first intermediate in the aqueous cleavage of the Ge-Si bond of Ge(SiH3)2(OH)-SiH3 (a cluster model of SiGe) by F⁻, 3 further explicit waters, etchant at 1 mol/L, associative path; at this point: adduct by B3LYP-D4/C-PCM → Ge-Si distance (bond to the leaving group) 2.386 Å, Ge-F distance (new bond) 2.299 Å, angle between the new bond and the bond to the leaving group 81 degrees
Zr at the fcc Cu Σ5 (310)[001] symmetric tilt GB, areal solute density 1/0.81 nm⁻² by DFT (PBEsol) (remark: the same calculation in r2SCAN missed its lab check) → segregation energy from a substitutional site in bulk Cu (negative if bound) (most stable site) -1.69 eV
an O dangling bond (backed by one Al) near the interface of amorphous Al2O3 on monolayer WSe2, 1.0 Å into the amorphous Al2O3 from interface 2 by r²SCAN+rVV10 (remark: one site in one model; shallow levels aren't counted; a nearby site is lower; a lower state of another sort isn't counted; the defect moves or rebonds away from this site) → stable charge across the gap of monolayer WSe2 -1 e
gas-phase reaction Te(iPr)2 → Te(iPr) + iPr by CCSD(T)//PBE0-D3(BJ) → bond dissociation enthalpy at 298 K 214.3 kJ/mol
overall reaction Ti(C₆H₆)₂ (g) + Si₂H₆ (g) → TiSi₂ (s) + 2C₆H₆ (g) + 3H₂ (g) by ωB97M(2) with measured sublimation enthalpies and rev-vdW-DF2's formation energy of the solid (remark: the same calculation in ωB97M-V missed its lab check) → reaction enthalpy at 298 K -2.28 eV
amorphous Ta₂O₅ with 4.7 OH/nm², MoCl5 adsorbed on a full inhibitor layer of acetic acid (bound by AcOH + OH* → C2H3O2* + H2O; 3.9 per nm²), less one molecule per cell,, A = 1.27 nm² per cell by transition-state theory on optB88-vdW//r²SCAN+rVV10 (remark: not checked against measurements; one patch of a glass that a learned potential made; the slab has a lower form; with estimated vibrations) → Arrhenius activation energy of molecular desorption (400 °C) 1.72 eV, log10 of the rate constant of molecular desorption in s⁻¹ (250 °C) 0.6, log10 of the rate constant of molecular desorption in s⁻¹ (400 °C) 4.4, log10 of the rate constant of molecular desorption in s⁻¹ (550 °C) 6.7
amorphous indium gallium zinc oxide with an atomic ratio of In:Ga:Zn = 1:1:4, Ga atom (neighbours O at 1.84, 1.88 and 1.93 Å; H at 1.59 Å; nearest metal Zn at 3.02 Å; 1.59 Å from the defect) at interstitial H (charge -1; as H on metal; nearest metals Ga at 1.6 Å, In at 2.2 Å, Zn at 2.5 Å, In at 3.4 Å and Ga at 3.5 Å) by r2SCAN meta-GGA (remark: not checked against measurements; a learned potential made the glass; usually not the lowest form at this charge; includes a lasting rearrangement of the glass; without the cell's charged background, about 0.2 eV higher per unit of positive charge; with the core hole its sign may differ) → initial-state Ga 1s binding-energy shift (relative to its element's mean in the defect-free film) 0.51 eV, initial-state Ga 1s binding-energy shift (relative to the same atom without the defect) 0.33 eV
CuAl intermetallic (C2/m, No. 12), (310) slab, outer planes as cut: Al/Cu/Cu/Al2 at depths of 0.0/0.2/0.5/0.9 Å, axes: 12.1 × 4.1 × 6.9 Å by RPBE//rev-vdW-DF2 (remark: not checked against measurements) → surface energy (at mid-range chemical potentials) 1.3 J/m2